Computed values

Crystal & Case & Functional & Remark & Work function of the uncoated surface [eV] \\
\hline
pristine (100) facet of Cu & ordered monolayer of the thiol C10H5F17S (R-SH → RS* + ½ H2, R = 1H,1H,2H,2H-perfluorodecyl), 2.63 molecules per nm², 1 per cell & BEEF-vdW on rev-vdW-DF2 geometries & not checked against measurements & 4.73 \\